First-principles data

r2SCAN+rVV10 predicts that the reaction Si-O + H2O → Si-OH + H-O of one molecule with one Si-O bond in non-crystalline Hf2Si2O5N2 (attack on Si bonded to 3 O and 1 N, cleaving one typical 1.59 Å bond to O that bridges 2 Si at 171°) (remark: a learned potential made the glass; other bonds change too; the highest of 2 saddles; rough, as the saddle's unstable mode wasn't resolved; the attacked bond doesn't fully break; a higher saddle may lie on the way) has a zero-point correction to the transition-state energy (relative to the free gas and the empty glass) of 0.08 eV. r2SCAN+rVV10 predicts that the reaction Si2H6(g) → Si2H5* + H* (dissociative adsorption) at two neighbouring rebonded atoms at a step's foot (bare Si and bare Si) on clean Si(001)-2×1 with rebonded SB steps (4.73 nm² cell) (remark: the steps were kept buckled, though a level form with spins is lower in some methods) has a zero-point correction to the transition-state energy (relative to the separated reactants) of -0.02 eV. r2SCAN+rVV10 predicts that the reaction B-N + HF → B-F + H-N of one molecule with one B-N bond in amorphous Si28B24N54C8H10 cell representing SiBCN with 8 at.% H (at one 1.44 Å bond picked for a low transition state, with the attacked B bonded to 3 N, and the leaving N to 1 H, 1 B and 1 Si at angles of 116° and 118° to the bond) (remark: the glass is a bond-switching model; this glass's gap and easiest reactions may be those of defects; the highest of 2 saddles; the attacked bond doesn't fully break) has a zero-point correction to the transition-state energy (relative to the free gas and the empty glass) of 0.00 eV. r2SCAN+rVV10 gives the reaction O-H* + Mo(MeCp)(CO)2(NO) → O-Mo(CO)2(NO)* + MeCpH (Mo(MeCp)(CO)2(NO) = dicarbonyl(methylcyclopentadienyl)(nitrosyl)molybdenum) on methylated amorphous SiO2 as a model for SiOCH, with 2.8 Si–CH3 nm⁻² and 1.4 OH nm⁻² (surface cell area 1.45 nm²) (remark: one patch of a glass that a learned potential made; the slab may have a lower form) a zero-point correction to the transition-state energy (relative to the separated reactants) of -0.10 eV.